Simulation summary

* VSe2 (P63/mmc): PBEsol+DMFT largest lasting moment of a d shell in the paramagnet 0.607 μB, largest instantaneous moment of a d shell 1.922 μB
* BaK2MnO8V2 (P-3m1, trigonal): PBEsol+DMFT largest lasting moment of a d shell in the paramagnet 4.771 μB, largest instantaneous moment of a d shell 4.795 μB
* Ca2MnSbO6 (C2/m), As substituting for Sb, 1 in 4: PBEsol+DMFT (remark: not the ground state) largest lasting moment of a d shell in the paramagnet 3.881 μB, largest instantaneous moment of a d shell 3.962 μB
* NbPd (P4/mmm, tetragonal), (110) surface plane, 7.9 Å slab: PBEsol+DMFT largest lasting moment of a d shell in the paramagnet 0.411 μB, largest instantaneous moment of a d shell 1.851 μB, mass enhancement of the quasiparticles 1.228
* Al4Co5Fe (P4/mmm, tetragonal): PBEsol+DMFT largest lasting moment of a d shell in the paramagnet 2.511 μB, largest instantaneous moment of a d shell 2.738 μB
* delafossite CuInO2, Nb(In) defect, x_Nb = 14.3%: PBEsol+DMFT largest lasting moment of a d shell in the paramagnet 1.643 μB, largest instantaneous moment of a d shell 2.001 μB
* Co2MnTa (Fm-3m, cubic), (110) surface plane, 6.2 Å slab: PBEsol+DMFT largest lasting moment of a d shell in the paramagnet 3.792 μB, largest instantaneous moment of a d shell 3.905 μB
* AlCoIrTi (F-43m, cubic), Cu(Ir) defect, 1 of 8 replaced: PBEsol+DMFT largest lasting moment of a d shell in the paramagnet 0.813 μB, largest instantaneous moment of a d shell 1.558 μB
* BCo6Hf2, (111)-oriented film, thickness: approx. 9 Å, indexing: ordered cell, substitution: Ir for outermost Co: PBEsol+DMFT largest lasting moment of a d shell in the paramagnet 0.324 μB, largest instantaneous moment of a d shell 1.436 μB, mass enhancement of the quasiparticles 1.399
* Ni (Fm-3m, cubic), Sc(Ni) defect, 1 of 27 replaced: PBEsol+DMFT largest lasting moment of a d shell in the paramagnet 0.308 μB, largest instantaneous moment of a d shell 1.040 μB
* CoCuGa8Rh6 (I4/mmm, tetragonal): PBEsol+DMFT largest lasting moment of a d shell in the paramagnet 0.480 μB, largest instantaneous moment of a d shell 1.423 μB, mass enhancement of the quasiparticles 1.363
* As2CaFeNi, (100)-oriented film, approx. thickness 8 Å, Sb instead of the outermost As: PBEsol+DMFT largest lasting moment of a d shell in the paramagnet 2.077 μB, largest instantaneous moment of a d shell 2.395 μB
* TaS2 (R-3m), Ru substituting for Ta, 12.5% Ru: PBEsol+DMFT largest lasting moment of a d shell in the paramagnet 0.048 μB, largest instantaneous moment of a d shell 1.441 μB
* N4NbTa2V (P-6m2, hexagonal), Mn(V) defect, 1 of 4 replaced: PBEsol+DMFT largest lasting moment of a d shell in the paramagnet 3.490 μB, largest instantaneous moment of a d shell 3.729 μB
* Mo2V (I4/mmm, tetragonal): PBEsol+DMFT largest lasting moment of a d shell in the paramagnet 0.107 μB, largest instantaneous moment of a d shell 1.816 μB
* AgMnS4Zr (Imma, orthorhombic): PBEsol+DMFT (remark: not the ground state) largest lasting moment of a d shell in the paramagnet 4.138 μB, largest instantaneous moment of a d shell 4.250 μB
* AgF8GaNi2 (Cmmm, orthorhombic): PBEsol+DMFT largest lasting moment of a d shell in the paramagnet 1.946 μB, largest instantaneous moment of a d shell 1.960 μB
* cubic F3NiRb (Pm-3m, cubic): PBEsol+DMFT largest lasting moment of a d shell in the paramagnet 1.931 μB, largest instantaneous moment of a d shell 1.948 μB
* alpha-CuGaO2, vanadium incorporated on the Ga sublattice, x_V = 14.3%: PBEsol+DMFT largest lasting moment of a d shell in the paramagnet 2.891 μB, largest instantaneous moment of a d shell 3.013 μB
* Ag2MnSbSe4 (Pmn21, orthorhombic), V(Ag) (q = 0) defect, 32-atom supercell: PBEsol+DMFT largest lasting moment of a d shell in the paramagnet 4.456 μB, largest instantaneous moment of a d shell 4.505 μB
* BaCaFeO6Sr (F-43m, cubic), V(O) (q = 0) defect, 30-atom supercell: PBEsol+DMFT largest lasting moment of a d shell in the paramagnet 2.844 μB, largest instantaneous moment of a d shell 3.116 μB
* AlB2-type B2Mn (P6/mmm, hexagonal), In(Mn) defect, 1 of 8 replaced: PBEsol+DMFT largest lasting moment of a d shell in the paramagnet 2.571 μB, largest instantaneous moment of a d shell 3.022 μB
* Mo3S3Te5V (P1, triclinic): PBEsol+DMFT largest lasting moment of a d shell in the paramagnet 0.386 μB, largest instantaneous moment of a d shell 1.885 μB
* gamma-O5Ti3: PBEsol+DMFT largest lasting moment of a d shell in the paramagnet 0.394 μB, largest instantaneous moment of a d shell 1.323 μB
* AlCoPtTi (R3m, rhombohedral), Pt(Co) (q = 0) defect, 32-atom supercell: PBEsol+DMFT largest lasting moment of a d shell in the paramagnet 1.165 μB, largest instantaneous moment of a d shell 1.632 μB
* WMnFe4 (F-43m): PBEsol+DMFT largest lasting moment of a d shell in the paramagnet 3.393 μB, largest instantaneous moment of a d shell 3.600 μB
* NiV2S4 (C2/m), (001) surface, 5.2 Å film: PBEsol+DMFT largest lasting moment of a d shell in the paramagnet 0.398 μB, largest instantaneous moment of a d shell 1.876 μB, mass enhancement of the quasiparticles 1.469
* ZrTiCSe (P63mc), neutral Ti-on-Zr antisite, 32-atom cell: PBEsol+DMFT largest lasting moment of a d shell in the paramagnet 0.087 μB, largest instantaneous moment of a d shell 1.560 μB
* BaLaO5Ti2 (P4/mmm, tetragonal): PBEsol+DMFT largest lasting moment of a d shell in the paramagnet 0.185 μB, largest instantaneous moment of a d shell 1.335 μB
* Ir2CoZn (Cm), In substituting for Zn, 1 in 9: PBEsol+DMFT largest lasting moment of a d shell in the paramagnet 0.974 μB, largest instantaneous moment of a d shell 1.674 μB
* VRuCoGa (F-43m): PBEsol+DMFT largest lasting moment of a d shell in the paramagnet 0.582 μB, largest instantaneous moment of a d shell 1.792 μB
* Al3Fe4Mn (P4/mmm, tetragonal): PBEsol+DMFT largest lasting moment of a d shell in the paramagnet 1.753 μB, largest instantaneous moment of a d shell 2.522 μB, mass enhancement of the quasiparticles 2.477